{"formula": "initially bare Mo(110), then modified (added Br: 7.2 per nm²)", "case": "recoil ejection of MoBr from the surface, kick along the outward normal to the group MoBr as a whole with ligands that it shared with its neighbours, which has 10 Mo-Mo, 1 Mo-Br and 2 Br-Mo bonds to the surface and whose Mo lies 2.07 Å below the highest atom, 0.84 nm² cell at 0 K, one trajectory after a recoil of 11.04 eV", "xc": "r2SCAN molecular dynamics", "restoring force on MoBr at 15.76 fs [eV/Å]": 3.67, "restoring force on MoBr at 32.77 fs [eV/Å]": 5.15, "restoring force on MoBr at 51.35 fs [eV/Å]": 2.97, "restoring force on MoBr at 71.94 fs [eV/Å]": 2.30, "restoring force on MoBr at 99 fs [eV/Å]": 2.06, "restoring force on MoBr at 128.31 fs [eV/Å]": 1.76}